First-principles data

cyclo[CCH(O)CHCHCHCH] adsorbed on Rh(211) by RPBE//rev-vdW-DF2 (remark: the same calculation in rev-vdW-DF2 missed its lab check) -> formation energy (gas-phase references: H2O, CH4, H2) 8.64 eV
CH2CHCHC on the (10-11) surface of ruthenium by r²SCAN+rVV10//rev-vdW-DF2 (remark: the same calculation in rev-vdW-DF2 missed its lab check) -> formation energy referenced to gas-phase CH4 and H2 2.61 eV
CH3C(O)CC(CH3)O on Ru/Si-terminated RuSi(110) (CsCl prototype) by rev-vdW-DF2 (remark: this method missed its lab check) -> formation energy (gas-phase references: CH4, H2O, H2) 4.67 eV
CH2NH2 adsorbed on Al-terminated theta-CuAl2(001) by optB88-vdW//rev-vdW-DF2 (remark: the same calculation in rev-vdW-DF2 missed its lab check) -> formation energy (gas-phase references: CH4, NH3, H2) 0.23 eV
self-trapped holes (a peroxide at charge +2) in amorphous InGaZnO4 (cooled at 3 K/ps), on atoms within a few Å of an O site at the top of the valence band, originally bonded to Ga at 1.82 Å, Zn at 1.89 Å, Zn at 1.90 Å, Fermi level at the conduction band minimum, against the perfect film by HSE06 (relaxed in HSE06) (remark: a learned potential made the glass; not checked against measurements, and a related check on crystals missed; one site in one model) -> defect formation energy E^f[X^q] for q = +2 3.48 eV
CH3C(CH2)(CH3)N adsorbed on Mo(110) precovered with 7.1 Cl per nm², 1.12 nm² cell by RPBE//rev-vdW-DF2 (remark: the same calculation in rev-vdW-DF2 missed its lab check on clean surfaces; the layer rearranges into a higher form than its reference, and a lower one may exist) -> formation energy (gas-phase references: CH4, NH3, H2) 5.21 eV, change in adsorbate binding energy from the clean surface (positive = weakened, negative = strengthened) 2.13 eV
CCHCHCC(C)O on the (211) surface of iridium by optB88-vdW//rev-vdW-DF2 (remark: the same calculation in rev-vdW-DF2 missed its lab check) -> formation energy (gas-phase references: CH4, H2O, H2) 6.74 eV
an N vacancy near the interface of SiO2 on Si3N4, 5.8 Å into the amorphous Si3N4 from interface 1, at a site bonded to 3 Si, Fermi level at the VBM of amorphous Si3N4, against N2 molecules by DFT-HSE06 (remark: one site in one model; includes a wider rearrangement of the stack; probably a metastable form; not checked against measurements) -> E^f (q = -2) 9.91 eV